| compound | symmetry | case | functional | remark | result |
|---|---|---|---|---|---|
| AlN(10-10), with one OH on each top Al and one H on each top N | - | etch step *Al + *OH + HF(g) + HF(g) → *Al-F + HF(g) + H2O(g) (HF turning OH into H2O, with a second HF as the proton's relay), 0.93 nm² cell | r2SCAN+rVV10 | the surface is metastable, as it has a lower form | slab HOMO energy vs. vacuum after reaction, with any gas-phase product removed -7.17 eV; E_LUMO − E_vac of the slab (after the step, any gaseous product desorbed) -2.06 eV; outward dipole difference per cell, μ_final − μ_initial, between the surfaces after and before the step, with any gaseous product desorbed -0.11 e Å |
| AsGa | F4̄3m | undissociated screw dislocation with interstitial O at its core,, Burgers vector 1/2⟨110⟩, line along ⟨110⟩, core structure: glide set, reconstructed with a double period, one defect per 16.0 Å of line | dielectric-dependent r2SCAN hybrid on r2SCAN geometries | the same calculation in r2SCAN missed its lab check in Si | segregation energy to the dislocation for charge state 0, sign chosen so that positive means attraction 2.27 eV |
| zinc-blende ZnS | F-43m | Te on S's site | r2SCAN meta-GGA | - | net atomic charge of Te from Bader analysis, defect charge state 0 -0.61 e |
| clean Rh(111) | - | ordered monolayer of the amine C8H19N (R-NH2 → RNH2*, R = octyl), 5.36 molecules/nm², 1 per cell | rev-vdW-DF2 | not checked against measurements | SAM formation energy per molecule vs the unfunctionalized surface and gas-phase precursor (negative if exothermic) -1.53 eV; area-normalised energy of reaction between the uncoated substrate and the vapour (negative when exothermic) -8.2 eV/nm²; work function Φ of the uncoated substrate 5.46 eV |
| H at an interstitial site near the interface of nitrided SiO₂ on 4H-SiC(112̄0) | - | 0.2 Å into the 4H-SiC from interface 1, bonded to 1 N at charge +1, bonded to 1 Si at charge -1 | TASK | one site in one model; one charge is only metastable; the same calculation in HSE06 missed its lab check | Fermi level above the 4H-SiC VBM at which charge states +1 and 0 have equal formation energy 3.89 eV |
| rutile O₂Sn | - | Ir on the Sn site (Ir_Sn), charge +1, spin 1, about D2h symmetry, nucleus: O with 1 Ir at 1.97 Å and 2 Sn at 2.09 to 2.12 Å, 1.97 Å from the atom with the most spin, mean of 4 alike | r2SCAN on HSE06 geometries | in a test radical the isotropic part was over 25% off the all-electron value | ¹⁷O isotropic hyperfine coupling constant -7.66 MHz; anisotropic part b of the ¹⁷O hyperfine interaction (A∥ = a_iso + 2b) -9.58 MHz |
| amorphous Ga-Zn oxide (Ga:Zn = 1:1) | - | Zn atom (bonded to 5 O at 1.98 to 2.23 Å), defect-free, quenched sample 3 | HSE06 on r2SCAN geometries | such values missed their lab check; a learned potential made the glass; the sign means little, as η is near 1 | C_Q(⁶⁷Zn) -9.7 MHz |
| monoclinic O₂Zr | P2₁/c | In on the Zr site (In_Zr), charge +1, spin 1, about C1 symmetry, nucleus: In with 6 O at 2.08 to 2.34 Å, part of the defect, 2.21 Å from the atom with the most spin | DD-PBE0 on HSE06 geometries | a lower, rearranged state exists | ¹¹⁵In nuclear quadrupole coupling constant 130 MHz; atomic spin population (Voronoi partitioning) -0.003 electrons |
| orthorhombic Hf0.5Zr0.5O2 between W(001) electrodes | - | O atom (bonded to 2 Zr at 2.17 to 2.28 Å, 1 Hf at 2.21 Å and 1 La at 2.54 Å; bonded to the added La; 4.0 Å into the orthorhombic Hf0.5Zr0.5O2 from the electrode's outer plane that the polarization points towards) at La on Hf's site (2.4 Å into the orthorhombic Hf0.5Zr0.5O2 from the electrode's outer plane that the polarization points towards) in a stack | PBEsol ΔSCF on r2SCAN geometries | atoms' shifts narrowly missed their lab check; one small model of the interface; the shift's zero is unsure by a few tenths of an eV | chemical shift of the O 1s line relative to its mean in defect-free orthorhombic Hf₀.₅Zr₀.₅O₂ 3 to 5.5 Å from the metal -0.19 eV; initial-state part of the O 1s shift (relative to the mean line 3 to 5.5 Å from the metal in the orthorhombic Hf0.5Zr0.5O2 without the defect) 0.10 eV; final-state (screening) part of the O 1s shift (relative to the mean line 3 to 5.5 Å from the metal in the orthorhombic Hf0.5Zr0.5O2 without the defect) -0.29 eV |
| C | Fd-3m | Se on C's site, net spin 0 μB at charge +2 and 1 μB at charge +1 | HSE06 hybrid DFT | such values missed their lab check | ΔE_rel at q = +2, initial geometry q = +1 0.65 eV; Huang–Rhys factor S for relaxation in charge state +2 from the geometry of charge state +1 14; effective harmonic phonon energy of the q = +2 potential energy curve in the +2/+1 configuration coordinate diagram 48 meV; ΔE_rel at q = +1, initial geometry q = +2 0.52 eV; Huang–Rhys factor S for relaxation in charge state +1 from the geometry of charge state +2 11; effective harmonic phonon energy of the q = +1 potential energy curve in the +2/+1 configuration coordinate diagram 48 meV |
| anatase TiO2 (I41/amd) with Si on 6.25% of the Ti sites (1.8×10²¹ cm⁻³) | - | periodic array of neutral dopants, at the undoped r2SCAN lattice, no spin-orbit coupling | TASK on r2SCAN geometries | not checked against measurements | free-carrier-to-dopant ratio n_free/N_dop (carriers in host bands) 0.00 |
| ligand redistribution HfCl₄(g) + GeH₄(g) → HfHCl₃(g) + GeH₃Cl(g) | - | - | ωB97M-V//ωB97X-D3(BJ) | not checked against measurements | ΔH‡ (298 K, singlet path, vs. separated reactants) 141.4 kJ mol⁻¹ |
| Al₃Cu₂ | P3̄m1 | Cl at a vacancy of Cu near Cu on Al's site, replacing one 1a Al atom | PBEsol + defect scattering theory | not checked against measurements | Δρ0,avg/c in the dilute limit 31.6 μΩ cm per at.% |
| monoclinic (P21/c) HfO2 with Ca on 6.25% of the cation sites and Ta on 12.5% of the cation sites | - | stress-free, one quasi-random Hf26Ta4Ca2O64 cell | r2SCAN meta-GGA | not checked against measurements | energy relative to the polar orthorhombic Pca2_1 phase -73.9 meV per formula unit |
| Cl/Pd(100) (single adatom) | - | - | DFT (PBEsol) | - | nearest-neighbor Pd distance at the lowest-energy site 2.46 angstrom; adsorption height at the most stable site, measured from the clean surface's topmost atom 1.48 angstrom; Bader charge q in the most favorable site -0.34 e; abs(μ_spin) on the adatom (Hirshfeld, lowest site) 0.00 Bohr magnetons |
| S₃SeZn₄ | P4̄3m | Cu at an interstitial site (Cuᵢ), atomically ordered alloy | r2SCAN meta-GGA | - | dNN(Cu–S) at q = -1 2.28 angstrom |